{"formula": "orthorhombic YBO2Se", "sg": "Cmc2_1, No. 36", "case": "mobile electrons", "xc": "r2SCAN + spin-orbit coupling", "thermopower S with 1e+18 carriers/cm³ at 900 K [uV/K]": -738, "thermopower S with 1e+19 carriers/cm³ at 900 K [uV/K]": -539, "thermopower S with 1e+20 carriers/cm³ at 900 K [uV/K]": -342, "thermopower S with 1e+21 carriers/cm³ at 900 K [uV/K]": -157}